Simulation summary

When a (11-20)-oriented surface of ZnSiN2 (zinc silicon nitride) (#156) (film 6.1 angstroms in thickness) is calculated with PBEsol, the mean distance to the nearest neighbour is 1.754 Å, the distance between the film's outermost nuclei is 5.138 Å and the shortest distance between two atoms is 1.639 Å.
We ran PBEsol on Ga1 In1 N2(1 0 0) surface (#31) (film 8.5 angstroms in thickness) and found that its electron affinity is 4.8 eV.